- HfPt₆Sn (P4/mmm, No. 123): r²SCAN (remark: +0.28 eV on another face) atomic hydrogen adsorption energy minus OH adsorption energy from the r²SCAN meta-GGA -0.66 eV